DFT results

compound & space group & case & functional & remark & result \\
\hline
niobium phosphide & I4$_{1}$md & (110)-oriented surface, 4.7 Å thick layer & rSCAN & doubtful & work function 4.69 eV \\
barium carbonate & R3m & (11$\bar{2}$0)-oriented surface, 8.1 Å thick layer & HSE06@PBE & - & conduction band minimum below the vacuum level 1.00 eV \\
In$_{3}$P$_{2}$Sb & I$\bar{4}$m2 & (100)-oriented surface, 4.3 Å thick layer & PET-OMat-S (machine-learned potential) & - & surface energy σ 0.37 J/m2 \\
orthorhombic zinc germanium nitride & Pna2$_{1}$ & (100)-oriented surface, 8.3 Å thick layer & PBE+D3 & - & E$_{vac}$ − E$_{VBM}$ 5.28 eV \\
Mn$_{2}$Na$_{2}$AsSb & P4mm & Zr substituting for Na (9-fold site), 1 out of 8 & PBE & doubtful: the moment doesn't fit the electron count, so bands are partly filled on this k-mesh & net magnetic moment of the simulation cell (spin only) 0.872 Bohr magnetons; largest local spin magnetic moment μ$_{spin}$ 3.900 Bohr magnetons \\
potassium tetrafluoronickelate(II) & I4/mmm & neutral K-site vacancy, 28-atom cell, chemical potentials of the pure elements & PBE & doubtful & formation enthalpy 4.09 eV \\
tetragonal SnZnBeGeP₄ & No. 82 & (100)-oriented surface, d_slab = 5.4 Å & PET-OMAD-S (machine-learned potential) & - & surface energy σ 0.95 J/m2 \\
ScYN$_{2}$ & C2/m & - & PET-MAD-S 1.6 (machine-learned potential) & - & bulk modulus K 159 GPa \\